DFT results

According to RPBE//r2SCAN+rVV10, the etch step (*O)2SiF2 + H(g) → (*O)SiHF2 + *O• (H• breaking the Si-O back bond, from the Si side; once the site has reacted with 1 HF) on α-cristobalite SiO2(101) with 4.9 single silanols per nm² (1.63 nm² cell) (remark: not checked against measurements) has an adsorption energy before reaction (negative if bound) of 0.08 eV and a reaction energy (from the separated reactants to the product) of 1.42 eV.

According to HSE06-D3(BJ)//r2SCAN+rVV10 with a CCSD(T) cluster correction, the etch step H(g) → H (on the site's own Si), with the surface's Si-Si (the named bond) parted (the first reaction of H• near the Si-Si back bond of (*Si)2SiCl2; once the site has reacted with 1 Cl2) on Si(111) with one Cl bonded to every outermost Si atom (in-plane supercell area: 1.15 nm2) (remark: not checked against measurements; an adsorbed atom starts beneath the surface; includes the strain of a crowded layer) has an adsorption energy before reaction (negative if bound) of -0.01 eV.

According to rev-vdW-DF2//r2SCAN+rVV10, the etch step (*Si)2(*SiH)GeF + HF(g) → (*Si)2GeF2 + *SiH2 (HF breaking the Ge-Si dimer bond) on Si0.5Ge0.5(100)-(2×1), with one H on each dimer atom (starting geometry around one Ge atom: Ge-F bond of 1.76 Å, Ge-Si bonds of 2.40, 2.41 and 2.45 Å, in a cell of 1.22 nm²) (remark: not checked against measurements; one random arrangement of the alloy) has an adsorption energy before reaction (negative if bound) of -0.42 eV and a reaction energy (from the separated reactants to the product) of -0.64 eV.